Calculated properties

hexagonal AlN(11-20) covered by hexagonal MoP(0001), fit 2 / r2SCAN+rVV10 (remark: this method failed a lab check: work of separation) / work of separation W_sep 2.94 J m-2
cubic ZrRh3(111) covered by hexagonal Ti2InN(0001) / r2SCAN+rVV10 / work of separation W_sep 5.22 J m-2 / closest atomic contact across the interface 2.42 Å / work function of Ti2InN minus that of ZrRh3 0.406 eV
cubic Tl2PtCl6(111) covered by cubic K2PtCl6(111) / r2SCAN+rVV10 / work of separation W_sep 0.368 J m-2 / closest atomic contact across the interface 3.42 Å / interface dipole barrier -0.294 eV
cubic LaP(100) covered by cubic NaBr(100), fit 2 / r2SCAN+rVV10 / work of separation W_sep 0.504 J m-2 / closest atomic contact across the interface 2.88 Å / interface dipole barrier -0.280 eV
tetragonal AuBr(001) covered by tetragonal SnO2(110) / r2SCAN+rVV10 / work of separation W_sep 0.281 J m-2 / closest atomic contact across the interface 2.90 Å / interface dipole barrier 0.526 eV
cubic ZnSe(110) covered by cubic TaC(100) / r2SCAN+rVV10 (remark: this method failed a lab check: work of separation) / work of separation W_sep 0.604 J m-2
Ta(110) on Ta2C(0001) (anti-CdI2 structure) / r2SCAN+rVV10 / work of separation W_sep 5.80 J m-2 / work of adhesion (lesser of the work of separation and twice the metal surface energy) 5.72 J m-2 / θ_c 0 deg / interfacial spacing d 2.43 Å
tetragonal Bi2O2Se(103) covered by tetragonal NdOCl(001) / r2SCAN+rVV10 / work of separation W_sep 0.515 J m-2 / closest atomic contact across the interface 2.83 Å / interface dipole barrier 0.570 eV
monoclinic Ca3WO6(010) covered by tetragonal SnO2(100), fit 2 / r2SCAN+rVV10 / work of separation W_sep 2.20 J m-2 / closest atomic contact across the interface 2.01 Å / interface dipole barrier 2.24 eV
rhombohedral GaF3(0001) covered by cubic Pt(111) / r2SCAN+rVV10 (remark: this method failed a lab check: work of separation) / work of separation W_sep 0.971 J m-2
monoclinic LaTaO4(100) covered by orthorhombic CaTiO3(100), fit 3 / r2SCAN+rVV10 / work of separation W_sep 1.35 J m-2 / closest atomic contact across the interface 2.33 Å / interface dipole barrier 0.363 eV
tetragonal ZnSb2O6(101) covered by tetragonal RuO2(101), fit 2 / r2SCAN+rVV10 (remark: this method failed a lab check: work of separation) / work of separation W_sep 1.42 J m-2
trigonal Tm2O2S(0001) covered by rhombohedral Ba3P2O8(0001) / r2SCAN+rVV10 / work of separation W_sep 0.507 J m-2 / closest atomic contact across the interface 2.35 Å / interface dipole barrier -2.26 eV
tetragonal Pt2Si(112) covered by cubic PaAs(100) / r2SCAN+rVV10 / work of separation W_sep 2.46 J m-2 / closest atomic contact across the interface 2.50 Å / work function of PaAs minus that of Pt2Si -2.01 eV
orthorhombic IrSi(011) covered by tetragonal Sr2Nb5O9(001) / r2SCAN+rVV10 / work of separation W_sep 1.65 J m-2 / closest atomic contact across the interface 1.80 Å / work function of Sr2Nb5O9 minus that of IrSi -2.07 eV
P63mc AlN(10-10) on I4/mmm Ca4P2O(110), fit 2 / r2SCAN+rVV10 / work of separation W_sep 1.09 J m-2 / closest atomic contact across the interface 1.87 Å / interface dipole barrier 1.78 eV
cubic KF(100) covered by cubic MgO(100) / r2SCAN+rVV10 / work of separation W_sep 0.329 J m-2 / closest atomic contact across the interface 2.15 Å / interface dipole barrier 1.47 eV
tetragonal ZrO2(001) covered by tetragonal Ba2ZrO4(001) / r2SCAN+rVV10 / work of separation W_sep 0.371 J m-2 / closest atomic contact across the interface 2.89 Å / interface dipole barrier -0.687 eV
hexagonal YGa2(0001) covered by cubic TiC(100) / r2SCAN+rVV10 / work of separation W_sep 2.32 J m-2 / closest atomic contact across the interface 2.46 Å / work function of TiC minus that of YGa2 0.822 eV
cubic K2PdCl6(111) covered by cubic BaF2(111) / r2SCAN+rVV10 / work of separation W_sep 0.288 J m-2 / closest atomic contact across the interface 2.62 Å / interface dipole barrier -0.258 eV
cubic LaMg2(111) covered by hexagonal Mg(0001) / r2SCAN+rVV10 / work of separation W_sep 1.53 J m-2 / closest atomic contact across the interface 3.08 Å / work function of Mg minus that of LaMg2 0.766 eV
orthorhombic Hf3AlN(001) covered by cubic Ir(100) / r2SCAN+rVV10 / work of separation W_sep 6.27 J m-2 / closest atomic contact across the interface 2.43 Å / work function of Ir minus that of Hf3AlN 1.71 eV
tetragonal ZnCN2(100) covered by orthorhombic BeAl2O4(100) / r2SCAN+rVV10 / work of separation W_sep 1.57 J m-2 / closest atomic contact across the interface 1.94 Å / interface dipole barrier 0.133 eV
cubic GaAs(110) covered by cubic CdS(110) / r2SCAN+rVV10 / work of separation W_sep 1.43 J m-2 / closest atomic contact across the interface 2.34 Å / interface dipole barrier 0.0563 eV
4H SiC(11-20) on Pna21 ZnGeN2(010) / r2SCAN+rVV10 / work of separation W_sep 4.41 J m-2 / closest atomic contact across the interface 1.73 Å / interface dipole barrier 0.511 eV
tetragonal PdS(001) covered by cubic BaZrO3(100) / r2SCAN+rVV10 / work of separation W_sep 1.21 J m-2 / closest atomic contact across the interface 2.09 Å / interface dipole barrier -1.22 eV
monoclinic Nb2O5(100) covered by orthorhombic AlGaN2(100) [wurtzite (11-20)] / r2SCAN+rVV10 / work of separation W_sep 2.67 J m-2 / closest atomic contact across the interface 1.81 Å / interface dipole barrier -1.14 eV
cubic CaO(100) covered by tetragonal RuO2(110), fit 2 / r2SCAN+rVV10 (remark: this method failed a lab check: work of separation) / work of separation W_sep 0.675 J m-2
cubic SrF2(110) covered by cubic KMgF3(100) / r2SCAN+rVV10 / work of separation W_sep 1.13 J m-2 / closest atomic contact across the interface 2.02 Å / interface dipole barrier 1.50 eV
tetragonal TiAlN2(001) [rock salt (100)] covered by monoclinic Pt3Si(11-1) / r2SCAN+rVV10 / work of separation W_sep 3.12 J m-2 / closest atomic contact across the interface 2.11 Å / work function of Pt3Si minus that of TiAlN2 3.58 eV
Fm-3m KI(110) on P63/mmc K3As(0001), fit 2 / r2SCAN+rVV10 / work of separation W_sep 0.333 J m-2 / closest atomic contact across the interface 3.20 Å / interface dipole barrier 0.260 eV
orthorhombic BaAu2P4(011) covered by trigonal CuScS2(11-20) / r2SCAN+rVV10 / work of separation W_sep 1.11 J m-2 / closest atomic contact across the interface 2.23 Å / interface dipole barrier -0.107 eV